DFT results

Task: estimate the harmonic transition-state theory on r2SCAN+rVV10//rev-vdW-DF2 result for CH3OH(ads) → CH3O(ads) + H(ads) on acetylacetonate-covered Ir(111) (3.1 ligands/nm²) (1.61 nm² cell, acac: acetylacetonate) (remark: the same calculation in rev-vdW-DF2 missed its lab check on clean surfaces' barriers; the layer has a lower arrangement that the search missed; the layer rearranges into a higher form than its reference, and a lower one may exist; the search may have missed a lower arrangement of the layer).
Answer: log10 of the forward rate constant in s⁻¹ at 200 °C 4.6, log10 of the forward rate constant in s⁻¹ at 300 °C 5.8, log10 of the forward rate constant in s⁻¹ at 400 °C 6.6 and log10 γ (reaction probability per gas-phase collision with the surface, no blocking by the layer, 300 °C) -5.8